Q: What does r2SCAN meta-GGA give for the neutral Au self-interstitial in AuRbCl4 (#15) (periodic cell with 36 atoms) (remark: doubtful)?
A: The total spin moment per cell is 1 Bohr magnetons and the maximum site-projected spin moment is 0.209 Bohr magnetons.

Task: estimate the TM result for Bi on the S site in Ga2S2Te (#109) (1 out of 16).
Answer: total spin moment per cell 1 Bohr magnetons and maximum site-projected spin moment 0.164 Bohr magnetons

Q: What does r2SCAN meta-GGA give for the neutral Cu self-interstitial in CuRhIrBa (#160) (periodic cell with 32 atoms) (remark: doubtful)?
A: The total spin moment per cell is 6.684 Bohr magnetons.

Q: What does WC give for Co on the Fe site in InFeHf2 (#123) (with 25% cobalt) (remark: doubtful)?
A: The total spin moment per cell is 1.313 Bohr magnetons.

Q: What does DFT (PBEsol) give for Ir substituting for Pd in SrPdPO5 (C2/c) (1 in 4) (remark: doubtful: two programs disagree under PBEsol)?
A: The total spin moment per cell is 0.926 Bohr magnetons and the maximum site-projected spin moment is 0.229 Bohr magnetons.

Q: What does vdW-DF-cx give for I on the Cl site in MnRb2Cl6 (#225) (1 out of 24)?
A: The total spin moment per cell is 12 Bohr magnetons and the maximum site-projected spin moment is 2.927 Bohr magnetons.

Q: What does r2SCAN meta-GGA give for Rh on the Ge site in half-Heusler PtTiGe (#216) (1 out of 8) (remark: doubtful)?
A: The total spin moment per cell is 1 Bohr magnetons and the maximum site-projected spin moment is 0.603 Bohr magnetons.

Task: estimate the DFT (PBEsol) result for the neutral Sn vacancy in Sn2BaO3 (#52) (periodic cell with 24 atoms) (remark: doubtful).
Answer: total spin moment per cell 0.333 Bohr magnetons and maximum site-projected spin moment 0.068 Bohr magnetons

Task: estimate the r2SCAN meta-GGA result for a neutral O vacancy (next to 1 Al and 1 Fe) in Sr2FeAlO6 (P4/mmm) (40-atom cell) (remark: doubtful).
Answer: total spin moment per cell 14.26 Bohr magnetons

Q: What does HSE06 hybrid DFT give for Si on the Al site in AlFe2Ta (#123) (1 out of 8) (remark: doubtful)?
A: The total spin moment per cell is 1 Bohr magnetons.

Task: estimate the r2SCAN meta-GGA result for Se on the N site in InTi3N (#166) (1 out of 7) (remark: doubtful: the moment doesn't fit the electron count, so bands are partly filled on this k-mesh).
Answer: total spin moment per cell 3.507 Bohr magnetons and maximum site-projected spin moment 0.467 Bohr magnetons

Task: estimate the vdW-DF2 result for Cd on the In site in NiInF6 (#148) (1 out of 4).
Answer: total spin moment per cell 3.001 Bohr magnetons and maximum site-projected spin moment 1.046 Bohr magnetons

Task: estimate the r²SCAN+rVV10 result for Cs on the Rb site in NiRb2Br5 (#107) (1 out of 8).
Answer: total spin moment per cell 4 Bohr magnetons and maximum site-projected spin moment 0.917 Bohr magnetons

Task: estimate the HSE06 hybrid DFT result for Bi substituting for Se in Sr2Mn2OSe2F2 (I4/mmm) (1 in 8) (remark: doubtful).
Answer: total spin moment per cell 0.000 Bohr magnetons and maximum site-projected spin moment 4.462 Bohr magnetons

Q: What does DFT (PBEsol) give for Rh on the Pt site (site 3 of 3) in a sheet of Pt3VS2Se6 (with 11.1% rhodium)?
A: The total spin moment per cell is 2 Bohr magnetons and the maximum site-projected spin moment is 0.853 Bohr magnetons.

Q: What does DFT (PBEsol) give for Y3MnAlS7 (P63)?
A: The total spin moment per cell is 10 Bohr magnetons and the maximum site-projected spin moment is 4.113 Bohr magnetons.

Task: estimate the r²SCAN+rVV10 result for Co on the Nb site in layered NbLiO2 (1 out of 8).
Answer: total spin moment per cell 4 Bohr magnetons and maximum site-projected spin moment 2.457 Bohr magnetons

Task: estimate the r²SCAN+D4 result for a neutral Cd vacancy (site 1 of 6) in Cd6ZnS2Se5 (R3m) (42-atom cell) (remark: doubtful: the moment doesn't fit the electron count, so bands are partly filled on this k-mesh).
Answer: total spin moment per cell 0.780 Bohr magnetons and maximum site-projected spin moment 0.124 Bohr magnetons

Q: What does DFT (PBEsol) give for the neutral B vacancy in GaPbBO4 (#62) (periodic cell with 28 atoms)?
A: The total spin moment per cell is 2.995 Bohr magnetons and the maximum site-projected spin moment is 0.622 Bohr magnetons.

Q: What does TASK give for Pt substituting for W in SrWO4 (C2/c) (1 in 4)?
A: The total spin moment per cell is 1.995 Bohr magnetons and the maximum site-projected spin moment is 0.660 Bohr magnetons.

Q: What does HSE06 hybrid DFT give for Mg substituting for W in WV2O6 (P42/mnm) (1 in 4)?
A: The total spin moment per cell is 12 Bohr magnetons and the maximum site-projected spin moment is 1.600 Bohr magnetons.

Task: estimate the DFT-LDA result for the neutral Au self-interstitial in MnAuCs2Br6 (#139) (periodic cell with 30 atoms).
Answer: total spin moment per cell 13 Bohr magnetons and maximum site-projected spin moment 4.136 Bohr magnetons

Task: estimate the DFT-LDA result for the neutral Au vacancy in AuBa2O2I (#166) (periodic cell with 24 atoms).
Answer: total spin moment per cell 1.006 Bohr magnetons and maximum site-projected spin moment 0.078 Bohr magnetons

Task: estimate the DFT (PBEsol) result for Mg on the Si site in ilmenite-type ZnSiO3 (#148) (1 out of 14).
Answer: total spin moment per cell 2 Bohr magnetons and maximum site-projected spin moment 0.117 Bohr magnetons

Task: estimate the r2SCAN meta-GGA result for the neutral Al vacancy (next to 3 As and 1 Sb) in Al6PAs4Sb (#6) (periodic cell with 24 atoms) (remark: doubtful).
Answer: total spin moment per cell 0.185 Bohr magnetons and maximum site-projected spin moment 0.081 Bohr magnetons

Task: estimate the DFT (PBEsol) result for Ti substituting for I (site 2 of 4) in NaAuI4O12 (P1) (1 in 8).
Answer: total spin moment per cell 1 Bohr magnetons and maximum site-projected spin moment 0.210 Bohr magnetons

Task: estimate the DFT (PBEsol) result for N substituting for O (next to 1 Mo) in NaH3Co2Mo2O10 (C2/m) (1 in 20).
Answer: total spin moment per cell 13 Bohr magnetons and maximum site-projected spin moment 2.607 Bohr magnetons

Task: estimate the TASK result for a neutral Hg antisite on the S site (site 5 of 6) in ZnHgCd4S6 (#156) (periodic cell with 36 atoms) (remark: doubtful: the moment doesn't fit the electron count, so bands are partly filled on this k-mesh).
Answer: total spin moment per cell 1.876 Bohr magnetons and maximum site-projected spin moment 0.181 Bohr magnetons

Q: What does DFT (PBEsol) give for the neutral Zn vacancy (site 6 of 7) in Zn7HgS6Se2 (#156) (periodic cell with 48 atoms) (remark: doubtful: the moment doesn't fit the electron count, so bands are partly filled on this k-mesh)?
A: The total spin moment per cell is 0.631 Bohr magnetons and the maximum site-projected spin moment is 0.044 Bohr magnetons.

Q: What does DFT-LDA give for the neutral N self-interstitial in Al4GaB3N8 (#8) (periodic cell with 48 atoms)?
A: The total spin moment per cell is 1 Bohr magnetons and the maximum site-projected spin moment is 0.400 Bohr magnetons.

Q: What does HSE06 hybrid DFT give for As substituting for Te in RbAuTe (P63/mmc) (1 in 8) (remark: doubtful)?
A: The total spin moment per cell is 0.000 Bohr magnetons and the maximum site-projected spin moment is 0.000 Bohr magnetons.

Q: What does r2SCAN meta-GGA give for Pd on the Si site in orthorhombic BeSiN2 (#33) (1 out of 16)?
A: The total spin moment per cell is 2 Bohr magnetons and the maximum site-projected spin moment is 0.645 Bohr magnetons.